crystal; theory; remark; segregation energy of the defect from the TaN lattice interior (negative = trapped at the boundary) [eV]
diffusion of H on interstitial sites along the (10-11) twin boundary in TaN of WC type; RPBE; not checked against measurements; -1.10